cubic Cu in Fm-3m, tantalum on the copper sublattice at the γ<sub>us</sub> configuration for (110) slip by 1/2[1-10]; RPBE on r2SCAN geometries (remark: not checked against measurements; the reference site may not be converged); E<sub>seg</sub> at the site nearest the fault plane, negative for binding 0.058 eV; E<sub>seg</sub> at the most stable site near the fault, negative for binding -0.133 eV
the fcc Cu(111) / one sheet of graphene / hcp Ru(0001) junction, listed from the bottom up, matched at 16:16:13 surface cells, strained by up to 1.8%, each crystal's close-packed rows turned from the last one's by 0° then 14°, taking the sheet's zigzag rows; vdW-DF-cx (remark: the same calculation in r2SCAN missed its lab check; an idealized interface); work of adhesion (between the lower Cu and the graphene) 0.65 J/m²; work of adhesion (between the graphene and the upper Ru) 1.25 J/m²
monoclinic HfO<sub>2</sub>, fluorine interstitial, total magnetic moment 1 μB for q = 0 and 0 μB for q = -1, metastable configuration at q = 0; DD-r2SCAN (remark: such values missed their lab check); vertical emission energy for radiative capture of an electron by the defect in charge state 0 3.14 eV; vertical optical transition energy for electron ionization at q = -1 6.34 eV
elementary step RhCl<sub>2</sub>* → RhCl* + Cl* on O-covered Rh(111) with 9.9 preadsorbed O atoms per nm², supercell area of 1.01 nm²; RPBE//rev-vdW-DF2 (remark: this method puts whole depositions too far uphill; the layer rearranges into a higher form than its reference, and a lower one may exist; the search may have missed a lower arrangement of the layer); energy of reaction with all species adsorbed separately 0.38 eV
tetragonal (P4mm) BaTiO<sub>3</sub>(001) sandwiched between short-circuited Pt(001) electrodes, 17-cation-layer film, TiO<sub>2</sub> termination, biaxial epitaxial strain of -3%, fcc-Pt strained to the film lattice, abrupt monodomain model; TASK on r2SCAN+rVV10 geometries (remark: the same calculation in r2SCAN+rVV10 missed its lab check; a band edge is near the Fermi level in r2SCAN+rVV10, so carriers may spill into the film; includes any change in the interface's bonding); ferroelectric modulation of the electron barrier height (polarisation away from minus towards the electrode) 0.68 eV
amorphous Si<sub>3</sub>N<sub>4</sub> (NH<sub>2</sub>: 4.3 nm⁻², NH: 4.3 nm⁻²), C atom (in C6H10; bonded to 3 H and C; one of 2 alike) of reacted 3-hexyne (inserted into a surface Si-N bond), surface coverage 0.86 nm⁻²; HSE06 ΔSCF on r2SCAN+rVV10 geometries (remark: not checked against measurements; one small patch, and a learned potential made the glass; the surface is metastable, as it has a lower form; other products may be lower); core-level C 1s binding-energy shift (relative to C bonded to 3 H and C in gaseous hexyne) -1.64 eV
CHCCHCCH* dissociation into CHCCH* and CHC* on Mo(110); harmonic transition-state theory on rev-vdW-DF2 (remark: this method missed its lab check on barriers; the barrier may be too low, as DFT didn't follow the whole path); log10(k<sub>f</sub>/s⁻¹) at 200 °C 2.3; log10(k<sub>f</sub>/s⁻¹) at 300 °C 4.2; log10(k<sub>f</sub>/s⁻¹) at 400 °C 5.5; log10 of the reverse rate constant in s⁻¹ at 300 °C, per site at unit coverages 0.9
gaseous SiBr(NMe2), name: bromo(dimethylamido)silicon; ωB97M-V//ωB97X-D3(BJ); Si(3p) character of the attached electron's orbital at the anion's equilibrium geometry 90 %; Br(4p) character of the attached electron's orbital at the anion's equilibrium geometry 6 %; RMS radius of the excess-electron orbital in the relaxed anion 2.0 Å